Calculated properties

We ran RPBE on rescaled r2SCAN geometries on an unsupported 0.42-nm-thick nanosheet with (110) faces, made of AuAl$_{2}$ (Fm$\bar{3}$m) (thickness of 2 atomic planes) (remark: this method missed its lab check on elements' work functions) and found that its work function is 4.32 eV.

We ran rev-vdW-DF2//r2SCAN+rVV10 on palladium (111) surface, bare before adsorption, with 11.4 × 10¹⁴ F atoms/cm² adsorbed (periodic surface cell, 0.79 nm² in area) (remark: a rebuilt layer, which a real surface needn't reach; its electronic state is in doubt; r2SCAN+rVV10 missed its lab check on level shifts; r2SCAN+rVV10's magnetism here may be an artefact) and found that its work function is 6.78 eV and its change in work function from the unmodified surface is 1.28 eV.

When an unsupported 0.84-nm-thick nanosheet with (100) faces, made of Cu$_{3}$Al (Pmmn) (4 atomic layers, a and b labelled so that a is the shorter) is calculated with RPBE on rescaled r2SCAN geometries (remark: this method missed its lab check on elements' work functions), the work function is 4.61 eV.

When a free-standing 2.95 nm thick (001) film of NbAs (I41md) (20 atomic layers, unlike faces with the top one Nb-terminated, with 8.3 F atoms/nm² adsorbed in an ordered layer on the top face) is calculated with DFT-r2SCAN (remark: this method missed its lab check on elements' work functions), the work function (mean of the top and bottom faces) is 5.50 eV.

We ran DFT-r2SCAN on an unsupported 1.1-nm-thick nanosheet with (100) faces, made of CuAl$_{2}$ (I4/mcm) (11-atomic-layer slab with two Al-terminated surfaces, each cleaved 1.09 Å above the underlying Al layer, top side carrying an ordered H adlayer of 3.5 × 10¹⁴ atoms/cm²) (remark: this method missed its lab check on elements' work functions; partly reconstructed from the ideal cut) and found that its work function (mean of the top and bottom faces) is 4.63 eV.

We ran PBEsol on rescaled r2SCAN geometries on a free-standing 1.14 nm thick (001) film of TaP (I41md) (8 atomic layers, unlike faces with the top one Ta-terminated, with 9 H atoms/nm² adsorbed in an ordered layer on the top face) (remark: this method missed its lab check on elements' work functions) and found that its work function (mean of the top and bottom faces) is 5.31 eV.

We ran r2SCAN+rVV10 on initially bare Ru(10-10), after adsorbing 1.1 N per nm² (0.92 nm² cell) (remark: r2SCAN+rVV10's magnetism here may be an artefact; this method missed its lab check on level shifts) and found that its work function is 5.00 eV and its change in work function from the unmodified surface is 0.14 eV.

We ran RPBE//r2SCAN+rVV10 on the (111) surface of CoSi$_{2}$, terminated by a Si-Co-Si trilayer and initially bare, after adsorbing 8.2 S per square nanometre (periodic surface cell, 1.10 nm² in area) (remark: a rebuilt layer, which a real surface needn't reach) and found that its work function is 5.04 eV and its change in work function from the unmodified surface is -0.01 eV.

We ran rev-vdW-DF2//r2SCAN+rVV10 on initially bare Rh(111), after adsorbing 8.0 F per nm² (0.75 nm² cell) (remark: r2SCAN+rVV10 missed its lab check on level shifts; r2SCAN+rVV10's magnetism here may be an artefact) and found that its work function is 7.20 eV and its change in work function from the unmodified surface is 1.76 eV.

We ran RPBE on rescaled r2SCAN geometries on a free-standing [001] NW (diameter 0.48 nm) of W$_{2}$N (I4$_{1}$/amd) (12 atoms/cell, cell formula W$_{8}$N$_{4}$) (remark: this method missed its lab check on elements' work functions; counted from a Fermi level inside its gap) and found that its work function is 3.66 eV.

We ran rev-vdW-DF2 on an adlayer of Me-amd on Al/Cu-terminated η2-CuAl(001) (axes b < c < a) (1.23 nm² cell, Me-amd: N,N'-dimethylacetamidinate) and found that its work function (3.2 per nm²) is 2.00 eV, its mean Bader charge per adsorbate (3.2 per nm²) is -0.99 e, its work function (4.1 per nm²) is 2.23 eV and its mean Bader charge per adsorbate (4.1 per nm²) is -0.95 e.

We ran PBEsol on rescaled r2SCAN geometries on a free-standing 2.84 nm thick (111) film of Al2Sc (Fd-3m) (25 atomic layers, both faces Al-terminated and cut 1.64 Å above the next Sc layer) (remark: this method missed its lab check on elements' work functions) and found that its work function is 4.37 eV.